DFT results

ZnBeS<sub>2</sub> (Pna2<sub>1</sub>, orthorhombic) / r²SCAN+rVV10 / total magnetic moment per atom 0.00 μB/atom
Au<sub>3</sub>P<sub>2</sub> (P6/mmm, hexagonal) / r²SCAN / total magnetic moment per atom 0.00 μB/atom
Co<sub>2</sub>ZrPb (Fm-3m, cubic) / r²SCAN / total magnetic moment per atom 0.50 μB/atom
YScS<sub>3</sub> (Pnma, orthorhombic) / r²SCAN / total magnetic moment per atom 0.00 μB/atom